First-principles data

- RbIrSbO6 in P312, +1.8% shear strain between [11-20] and [0001]: r2SCAN largest spin moment on one atom 1.519 μB, energy relative to the unstrained cell 0.252 meV/atom, shear stress 0.248 GPa
- VInO3 in P63/mmc: v2-sregTM largest spin moment on one atom 1.858 μB, median energy of the optical transitions 5.603 eV
- La3Mn2O7 in I4/mmm, #139: PBEsol (remark: doubtful: differences from other cells or methods may come from unequal k-meshes, smearings or other settings) largest spin moment on one atom 2.717 μB
- C4H12CuN2O4 in P21/c, #14: PBEsol+D3(BJ) largest spin moment on one atom 0.554 μB
- IrAuF6 in R-3, #148: TM largest spin moment on one atom 0.877 μB
- Ce2AgAuSi2 in P3m1, #156: PBEsol+SOC largest spin moment on one atom 0.672 μB, largest orbital moment on one atom, in size 0.569 μB
- CrTiSiC3 in P3m1, #156: HSE06 largest spin moment on one atom 2.112 μB
- VTe in Cmcm, #63, biaxially strained by +1% in the (001) plane: HSE06 largest spin moment on one atom 2.417 μB
- C10H24Cu2N4O8 in P-1, #2, at 4 GPa: r²SCAN+D3(BJ)+SOC (remark: not the ground state) largest spin moment on one atom 0.609 μB, largest orbital moment on one atom, in size 0.043 μB
- U2RuGa8 in P4/mmm: HSE06 (remark: not the ground state; doubtful) largest spin moment on one atom 2.349 μB
- Sr3NiN2O in P4/mmm: r2SCAN (remark: not the ground state) largest spin moment on one atom 1.066 μB
- BaCoC2O6 in R-3m, #166, spins antiparallel between neighbouring (10-10) planes: HSE12s largest spin moment on one atom 2.759 μB